Q: What does DFT (r2SCAN) give for a (101)-oriented tetragonal BaNiGe surface (P4/nmm) (film thickness 11.3 Å)?
A: The mean nearest-neighbor separation is 2.605 Å, the separation of the film's two opposite outermost atomic planes is 10.05 Å and the smallest interatomic separation is 2.280 Å.

Task: estimate the DFT (r2SCAN) result for a (100)-oriented tetragonal CaAg$_2$Zn$_2$ surface (I4/mmm) (film thickness 6.3 Å).
Answer: mean nearest-neighbor separation 2.669 Å, separation of the film's two opposite outermost atomic planes 4.361 Å and smallest interatomic separation 2.400 Å

Q: What does DFT (r2SCAN) give for a (110)-oriented tetragonal MnAgAl$_2$ surface (P4/mmm) (film thickness 5.9 Å)?
A: The mean nearest-neighbor separation is 2.702 Å, the separation of the film's two opposite outermost atomic planes is 4.171 Å and the smallest interatomic separation is 2.658 Å.

Task: estimate the DFT-PBEsol result for a (10$\bar{1}$0)-oriented hexagonal GdNiAl surface (P$\bar{6}$2m) (film thickness 17.7 Å).
Answer: mean nearest-neighbor separation 2.636 Å, separation of the film's two opposite outermost atomic planes 16.79 Å and smallest interatomic separation 2.485 Å